DFT results

At the r2SCAN level, a zinc divacancy in zinc-blende ZnSe [F-43m] (in the q = -2 charge state) (remark: such values missed their lab check, which had only other elements) shows a defect-induced change in the 3d binding energy of one selenium atom 4.1 Å from the center of the defect (initial-state model, relative to the perfect crystal) of -1.29 eV, a defect-induced change in the 3d binding energy of one selenium atom 4.2 Å from the center of the defect (initial-state model, relative to the perfect crystal) of -0.83 eV, an average change in zinc 2p binding energy from its perfect-crystal value for 2 atoms 4.4 Å from the defect center (initial-state approximation) of -0.81 eV, an average change in zinc 2p binding energy from its perfect-crystal value for 2 atoms 5.1 Å from the defect center (initial-state approximation) of -0.81 eV, an average change in zinc 2p binding energy from its perfect-crystal value for 2 atoms 5.2 Å from the defect center (initial-state approximation) of -0.73 eV and a defect-induced change in the 2p binding energy of one zinc atom 5.9 Å from the center of the defect (initial-state model, relative to the perfect crystal) of -0.74 eV.
According to r2SCAN, rhenium at the tungsten position complexed with interstitial hydrogen in 2H-tungsten diselenide [P6$_{3}$/mmc] (polytype 2H, measured unit-cell dimensions, charge q = 0) (remark: such values missed their lab check, which had only other elements) has an average change in selenium 3d binding energy from its perfect-crystal value for 2 atoms 4.7 Å from the defect center (initial-state approximation) of 0.06 eV.